Calculated properties

1. Cu$_{6}$Zn$_{3}$Sn$_{3}$Se$_{4}$S$_{8}$ (Cm): HSE06 hybrid DFT computed VBM–CBM gap 0.93 eV
2. Y$_{7}$InO$_{12}$ (P1), spin-unpolarized: r2SCAN meta-GGA V/N 14.8 Å^3/atom
3. Pt$_{5}$In (Cmmm): r2SCAN meta-GGA net spin moment 0.00 μB per atom
4. Cu$_{3}$O$_{2}$(BO$_{3}$) (P2$_{1}$/c): r2SCAN meta-GGA V/N 10.0 Å^3/atom